First-principles data

When initially bare Si(100), with buckled dimers (p(2×2)), after adsorbing 13.5 S per nm² (1.18 nm² cell) is calculated with r2SCAN+rVV10 (remark: a rebuilt layer, which a real surface needn't reach; from a provisional projection), the mean ICOHP of the intact Si–Si back bonds before modification, for surface Si bonded to 1 S of the added atoms is -5.20 eV and the ⟨ICOHP⟩ of intact Si–Si backbonds, after modification, surface Si with 1 added S is -5.26 eV.